r2SCAN run on B2 Nb3 (space group P4/mbm), gold dopant on a niobium site (Au_Nb) (6-fold site), 1 in 18 finished: ΔE_sub = 4.05 eV
vdW-DF2 run on AuCuSn2 (space group P1), Ge substituting for Sn (site 3 of 6), 1 in 12 (remark: doubtful: it includes the strain energy of another functional's geometry) finished: ΔE_sub = 0.33 eV
HSE06 run on Cu1 Mg1 Sb1 (space group Cmc2₁), tin dopant on an antimony site (Sn_Sb), 1 in 8 finished: ΔE_sub = 0.51 eV
GAM run on Cd2 O1 S1 (space group Pnma), mercury dopant on a cadmium site (Hg_Cd) (4-fold site), 1 in 16 (remark: doubtful: it includes the strain energy of another functional's geometry) finished: ΔE_sub = 1.64 eV
r2SCAN+rVV10 run on Ru1 V2 (space group I4/mmm), palladium dopant on a ruthenium site (Pd_Ru), 1 in 9 finished: ΔE_sub = 1.34 eV
r2SCAN+D3(BJ) run on Al1 Ga3 Se3 Te1 (space group P3m1), antimony dopant on a tellurium site (Sb_Te) (next to 3 Al), 1 in 6 finished: ΔE_sub = 1.66 eV
PET-OMat-S (machine-learned potential) run on Be1 Li2 Si1 Te4 (space group I4̄), aluminum dopant on a beryllium site (Al_Be), 1 in 4 finished: ΔE_sub = 0.08 eV
HSE06 run on α-Sn (space group Fd-3m), Cu substituting for Sn, 1 in 32 (remark: doubtful) finished: ΔE_sub = 1.80 eV
vdW-DF2 run on La3AgSiSe7 (space group P63), Sb substituting for Se (site 1 of 3), 1 in 28 (remark: doubtful: it includes the strain energy of another functional's geometry) finished: ΔE_sub = 2.53 eV
r2SCAN run on trirutile ZnTa₂O₆, ruthenium dopant on a zinc site (Ru_Zn), 1 in 4 finished: ΔE_sub = 2.49 eV
vdW-DF-cx run on Ti2Pt2NiCuAl2 (space group P-4m2), Ga substituting for Ni, 1 in 4 (remark: doubtful: it includes the strain energy of another functional's geometry) finished: ΔE_sub = 0.59 eV
PBEsol run on AgSn2 (space group I4/mmm), Pb substituting for Sn, 1 in 18 (remark: doubtful: it relaxed to a cell whose proportions differ from the given one's by over 8%) finished: ΔE_sub = 0.09 eV
r2SCAN+SOC run on Pd5 Si2 Y2 (space group P4/mmm), bismuth dopant on a silicon site (Bi_Si), 1 in 8 (remark: doubtful: it includes the strain energy of another functional's geometry) finished: ΔE_sub = 2.15 eV
r2SCAN+D3(BJ) run on ScHfTi2Sb2 (space group I4mm), Mo substituting for Ti, 1 in 10 finished: ΔE_sub = 0.48 eV
r2SCAN+SOC run on Pt1 Ti3 (space group Pm3̄n), rhenium dopant on a titanium site (Re_Ti), 1 in 24 (remark: doubtful: it includes the strain energy of another functional's geometry) finished: ΔE_sub = -0.21 eV
r2SCAN run on SnGe5 (space group P21), In substituting for Ge (site 5 of 5), 1 in 20 finished: ΔE_sub = 0.47 eV
r2SCAN run on kesterite Cu2ZnGeS4 (space group I-4), Cr substituting for Ge, 1 in 4 finished: ΔE_sub = -0.54 eV
MS0 run on Ga4 Sb2 Se1 Sn1 (space group I4̄2m), tellurium dopant on an antimony site (Te_Sb), 1 in 8 (remark: doubtful: it includes the strain energy of another functional's geometry) finished: ΔE_sub = 0.11 eV
TM run on Ag3 Ba4 Pd1 (space group Pmm2), platinum dopant on a palladium site (Pt_Pd), 1 in 4 (remark: doubtful: it includes the strain energy of another functional's geometry) finished: ΔE_sub = -0.38 eV
r2SCAN run on Ag1 F1 Ra1 S1 (space group P4/nmm), mercury dopant on a silver site (Hg_Ag), 1 in 8 finished: ΔE_sub = 1.06 eV
r2SCAN+SOC run on Si2 Ti1 (space group P3₂12), zirconium dopant on a titanium site (Zr_Ti), 1 in 9 (remark: doubtful: it includes the strain energy of another functional's geometry) finished: ΔE_sub = 0.37 eV
PET-OMat-S (machine-learned potential) run on Co1 Te1 (space group P4/nmm), gold dopant on a cobalt site (Au_Co), 1 in 16 (remark: doubtful: it includes the strain energy of another functional's geometry) finished: ΔE_sub = 0.88 eV
r2SCAN run on La3YPt8 (space group Cm), Cu substituting for Pt (site 1 of 4), 1 in 24 finished: ΔE_sub = 1.15 eV
r2SCAN+D3(BJ)-ATM run on C3 Nb2 Ta3 Ti1 (space group P3m1), molybdenum dopant on a tantalum site (Mo_Ta) (site 1 of 3), 1 in 12 finished: ΔE_sub = 0.72 eV
LDA run on S1 Se7 Zn8 (space group P3m1), phosphorus dopant on a selenium site (P_Se) (site 3 of 7), 1 in 21 (remark: doubtful: it includes the strain energy of another functional's geometry) finished: ΔE_sub = 1.76 eV
r2SCAN+SOC run on Cu3Au-type Pt₃In, bismuth dopant on an indium site (Bi_In), 1 in 8 (remark: doubtful: it includes the strain energy of another functional's geometry) finished: ΔE_sub = 1.64 eV
PET-OMat-S (machine-learned potential) run on GaAl3Sb4 (space group Cc), Zn substituting for Al (site 1 of 3), 1 in 12 finished: ΔE_sub = 0.32 eV
PBEsol run on In1 Pd7 (space group Fm3̄m), zinc dopant on an indium site (Zn_In), 1 in 4 finished: ΔE_sub = 0.50 eV
LDA run on Sn2Ge6Se7Te (space group Cm), In substituting for Ge (site 1 of 5), 1 in 12 (remark: doubtful: it includes the strain energy of another functional's geometry) finished: ΔE_sub = -0.09 eV
N12 run on Ba1 Cu4 Se3 (space group Cmcm), arsenic dopant on a selenium site (As_Se) (6-fold site), 1 in 12 (remark: doubtful: it includes the strain energy of another functional's geometry) finished: ΔE_sub = 0.71 eV
PBEsol run on stannite-type Cu₂CdSiTe₄, zinc dopant on a copper site (Zn_Cu), 1 in 8 (remark: doubtful) finished: ΔE_sub = 0.00 eV
MACE-MPA-0 (machine-learned potential) run on Co1 Sn2 (space group I4/mcm), niobium dopant on a tin site (Nb_Sn), 1 in 16 finished: ΔE_sub = 0.39 eV